Task: estimate the r²SCAN result for CoNi4Ag3 in P4mm.
Answer: electronic density of states near the Fermi level (within about 0.2 eV) 0.787 states/eV per atom, DOS spin polarization near E_F -59.49 % and highest spin moment of any atom 2.037 Bohr magnetons

Task: estimate the GGA-PBEsol result for RuCu5Al in R3m.
Answer: electronic density of states near the Fermi level (within about 0.2 eV) 0.603 states/eV per atom

Q: What does AM05 give for Sr3Zn in P4/mmm (+2% biaxial strain in the (001) plane)?
A: The electronic density of states near the Fermi level (within about 0.2 eV) is 0.996 states/eV per atom and the mean Fermi velocity ⟨v_F⟩ is 3.278 10⁵ m/s.

Q: What does r²SCAN give for UFe4Si4 in I4/m (+1.2% biaxial strain in the (001) plane) (remark: not the ground state)?
A: The electronic density of states near the Fermi level (within about 0.2 eV) is 0.738 states/eV per atom, the DOS spin polarization near E_F is -32.77 % and the highest spin moment of any atom is 2.388 Bohr magnetons.

Task: estimate the GGA-PBEsol result for Ta2FeIr2NiZn2 in P-4m2.
Answer: electronic density of states near the Fermi level (within about 0.2 eV) 0.462 states/eV per atom

Task: estimate the WC result for VIr2Co in Pmmn.
Answer: electronic density of states near the Fermi level (within about 0.2 eV) 0.832 states/eV per atom

Task: estimate the r2SCAN+rVV10 result for Fe2Pd3Ni3 in Pmmm (-2% biaxial strain in the (001) plane).
Answer: electronic density of states near the Fermi level (within about 0.2 eV) 0.604 states/eV per atom, DOS spin polarization near E_F -57.17 %, highest spin moment of any atom 3.400 Bohr magnetons, element-resolved orbital moment for the most magnetic element 0.048 Bohr magnetons, total energy per atom referenced to zero strain 8.978 meV per atom and ⟨σ_∥⟩ (tension positive) -5.862 GPa

Q: What does r²SCAN give for Ca3Au2AgTl3 in P-62m (+3% biaxial strain in the (0001) plane) (remark: doubtful)?
A: The electronic density of states near the Fermi level (within about 0.2 eV) is 0.539 states/eV per atom and the total energy per atom referenced to zero strain is 12.91 meV per atom.

Q: What does r²SCAN give for Sb2AgTe4 in P3m1?
A: The electronic density of states near the Fermi level (within about 0.2 eV) is 0.446 states/eV per atom.

Q: What does GGA-PBEsol give for Nd2FeCrO6 in P4/mmm?
A: The electronic density of states near the Fermi level (within about 0.2 eV) is 1.718 states/eV per atom, the DOS spin polarization near E_F is 78.40 % and the highest spin moment of any atom is 3.042 Bohr magnetons.

Task: estimate the LDA result for ordered Al0.5Ga0.5 in R-3m (-1.5% biaxial strain in the (0001) plane).
Answer: electronic density of states near the Fermi level (within about 0.2 eV) 0.395 states/eV per atom and mean Fermi velocity ⟨v_F⟩ 13.99 10⁵ m/s

Q: What does optPBE-vdW give for TiIrCoPt in F-43m?
A: The electronic density of states near the Fermi level (within about 0.2 eV) is 1.473 states/eV per atom, the mean Fermi velocity ⟨v_F⟩ is 1.835 10⁵ m/s, the DOS spin polarization near E_F is -46.16 % and the highest spin moment of any atom is 1.401 Bohr magnetons.

Task: estimate the GGA-PBEsol result for Mn3AsCl2Br in Pm.
Answer: electronic density of states near the Fermi level (within about 0.2 eV) 0.670 states/eV per atom, DOS spin polarization near E_F -88.67 % and highest spin moment of any atom 4.294 Bohr magnetons

Task: estimate the r²SCAN result for LaRhPdSbAs in P4/nmm.
Answer: electronic density of states near the Fermi level (within about 0.2 eV) 0.406 states/eV per atom

Task: estimate the AM05 result for MgRuNi2C in P4/mmm.
Answer: electronic density of states near the Fermi level (within about 0.2 eV) 0.323 states/eV per atom

Q: What does LDA give for AgCu8 in I4/mmm?
A: The electronic density of states near the Fermi level (within about 0.2 eV) is 0.276 states/eV per atom.

Q: What does LDA give for 1T-TiS2 (+2% uniaxial strain along [0001], other dimensions held)?
A: The electronic density of states near the Fermi level (within about 0.2 eV) is 0.227 states/eV per atom, the mean Fermi velocity ⟨v_F⟩ is 3.702 10⁵ m/s, the total energy per atom referenced to zero strain is 1.247 meV per atom and the uniaxial stress (tension positive) is 1.212 GPa.

Task: estimate the GGA-PBEsol result for SrNiCoSn2 in P4/nmm (-0.5% biaxial strain in the (001) plane).
Answer: electronic density of states near the Fermi level (within about 0.2 eV) 0.873 states/eV per atom, total energy per atom referenced to zero strain 0.333 meV per atom and ⟨σ_∥⟩ (tension positive) -0.423 GPa

Task: estimate the r²SCAN result for Pd3Si4 in C2/m.
Answer: electronic density of states near the Fermi level (within about 0.2 eV) 0.306 states/eV per atom

Q: What does AM05 give for NiPtCuAl3 in Pmm2?
A: The electronic density of states near the Fermi level (within about 0.2 eV) is 0.448 states/eV per atom.

Q: What does rSCAN give for VMn3 in Pm-3m?
A: The electronic density of states near the Fermi level (within about 0.2 eV) is 1.372 states/eV per atom and the mean Fermi velocity ⟨v_F⟩ is 3.721 10⁵ m/s.

Q: What does r2SCAN+D3(BJ) give for C2CuN2Se2 in C2/m?
A: The electronic density of states near the Fermi level (within about 0.2 eV) is 0.216 states/eV per atom, the DOS spin polarization near E_F is -17.19 % and the highest spin moment of any atom is 0.252 Bohr magnetons.

Task: estimate the optPBE-vdW result for V5Se2 in I4/mmm (on the lattice of Nb5Se2).
Answer: electronic density of states near the Fermi level (within about 0.2 eV) 1.266 states/eV per atom

Task: estimate the r²SCAN result for LaPdCuGa in R3m.
Answer: electronic density of states near the Fermi level (within about 0.2 eV) 0.628 states/eV per atom and mean Fermi velocity ⟨v_F⟩ 4.684 10⁵ m/s

Task: estimate the r²SCAN result for TiPd2In in P4/mmm.
Answer: electronic density of states near the Fermi level (within about 0.2 eV) 0.551 states/eV per atom, mean Fermi velocity ⟨v_F⟩ 3.663 10⁵ m/s, shear modulus (VRH average) 38.83 GPa, modulus of elasticity (Hill average) 106.7 GPa, elastic constant C11 175.4 GPa and elastic constant C12 146.0 GPa

Task: estimate the GGA-PBEsol result for CuMn3Ag2 in Pm.
Answer: electronic density of states near the Fermi level (within about 0.2 eV) 0.561 states/eV per atom, DOS spin polarization near E_F 22.74 % and highest spin moment of any atom 3.569 Bohr magnetons

Task: estimate the HSE12s result for Ta7Ru in Im-3m.
Answer: electronic density of states near the Fermi level (within about 0.2 eV) 0.958 states/eV per atom, shear modulus (VRH average) 49.74 GPa, modulus of elasticity (Hill average) 138.7 GPa, elastic constant C11 308.6 GPa, elastic constant C12 173.7 GPa and elastic constant C44 40.49 GPa

Task: estimate the r²SCAN result for La3Ru2Zn4 in C2/m.
Answer: electronic density of states near the Fermi level (within about 0.2 eV) 0.540 states/eV per atom, shear modulus (VRH average) 20.00 GPa, modulus of elasticity (Hill average) 54.44 GPa, isotropic Poisson ratio (VRH) 0.361, longitudinal sound velocity v_l (polycrystalline) 3.534 km/s and polycrystalline shear wave velocity 1.650 km/s

Task: estimate the BEEF-vdW result for ZrVGe in I4/mmm.
Answer: electronic density of states near the Fermi level (within about 0.2 eV) 0.585 states/eV per atom

Task: estimate the rev-vdW-DF2 result for TiPtTe4 in P2/m.
Answer: electronic density of states near the Fermi level (within about 0.2 eV) 0.646 states/eV per atom

Task: estimate the GGA-PBEsol result for LaY2B6 in R-3m (+1% biaxial strain in the (0001) plane).
Answer: electronic density of states near the Fermi level (within about 0.2 eV) 0.432 states/eV per atom, total energy per atom referenced to zero strain 1.826 meV per atom and ⟨σ_∥⟩ (tension positive) 2.356 GPa

Q: What does LAK give for Y2Hg2In in P4/mbm?
A: The electronic density of states near the Fermi level (within about 0.2 eV) is 0.550 states/eV per atom.